{"formula": "Co2MgSc2", "sg": "#71", "xc": "DFT (r2SCAN)", "modulus of the magnesium nuclear quadrupole coupling e²Qq/h [MHz]": 12.3, "max. NQR freq. (Mg) [MHz]": 3.55, "principal EFG component Vzz at the Co site [×10²¹ V/m²]": -1.14, "EFG asymmetry (Co)": 0.66, "modulus of the cobalt nuclear quadrupole coupling e²Qq/h [MHz]": 11.5, "max. NQR freq. (Co) [MHz]": 2.36}
{"formula": "Al2CuSr2", "sg": "#71", "xc": "DFT (r2SCAN)", "modulus of the copper nuclear quadrupole coupling e²Qq/h [MHz]": 11.1, "max. NQR freq. (Cu) [MHz]": 6.11, "principal EFG component Vzz at the Al site [×10²¹ V/m²]": -1.42, "EFG asymmetry (Al)": 0.34, "modulus of the aluminum nuclear quadrupole coupling e²Qq/h [MHz]": 5.03, "max. NQR freq. (Al) [MHz]": 1.48}
{"formula": "CoRh3Zn2", "sg": "#123", "xc": "DFT (r2SCAN)", "modulus of the zinc nuclear quadrupole coupling e²Qq/h [MHz]": 0.725, "max. NQR freq. (Zn) [MHz]": 0.217}
{"formula": "Bi2K4Zn", "sg": "#20", "xc": "r2SCAN+rVV10", "modulus of the bismuth nuclear quadrupole coupling e²Qq/h [MHz]": 269, "max. NQR freq. (Bi) [MHz]": 44.6}
{"formula": "BaH6N3Rb", "sg": "#15", "xc": "DFT (r2SCAN)", "modulus of the barium nuclear quadrupole coupling e²Qq/h [MHz]": 75.4, "max. NQR freq. (Ba) [MHz]": 42.1}
{"formula": "CrNiV4", "sg": "#123", "xc": "DFT (r2SCAN)", "modulus of the nickel nuclear quadrupole coupling e²Qq/h [MHz]": 2.19, "max. NQR freq. (Ni) [MHz]": 1.12}
{"formula": "CdFeI4", "sg": "#82", "xc": "r2SCAN+U+rVV10", "modulus of the iodine nuclear quadrupole coupling e²Qq/h [MHz]": 546, "max. NQR freq. (I) [MHz]": 151}
{"formula": "ScO", "sg": "P63/mmc", "xc": "DFT (r2SCAN)", "modulus of the oxygen nuclear quadrupole coupling e²Qq/h [MHz]": 1.76, "max. NQR freq. (O) [MHz]": 0.527}
{"formula": "EuSrTe2", "sg": "#166", "xc": "r2SCAN+rVV10", "modulus of the europium nuclear quadrupole coupling e²Qq/h [MHz]": 6.56, "max. NQR freq. (Eu) [MHz]": 1.97, "principal EFG component Vzz at the Te site [×10²¹ V/m²]": 0.01}
{"formula": "CsH2ClF8", "sg": "P-1", "xc": "DFT (r2SCAN)", "modulus of the hydrogen nuclear quadrupole coupling e²Qq/h [MHz]": 0.272, "max. NQR freq. (H) [MHz]": 0.205, "principal EFG component Vzz at the Cl site [×10²¹ V/m²]": -0.78, "EFG asymmetry (Cl)": 0.65, "modulus of the chlorine nuclear quadrupole coupling e²Qq/h [MHz]": 1.54, "max. NQR freq. (Cl) [MHz]": 0.822}
{"formula": "Ag2CuAlO4", "sg": "P2/m", "xc": "r2SCAN+U", "modulus of the aluminum nuclear quadrupole coupling e²Qq/h [MHz]": 3.73, "max. NQR freq. (Al) [MHz]": 1.11}
{"formula": "cobaltous sulfide", "sg": "#12", "xc": "r2SCAN+rVV10", "modulus of the sulfur nuclear quadrupole coupling e²Qq/h [MHz]": 1.31, "max. NQR freq. (S) [MHz]": 0.660}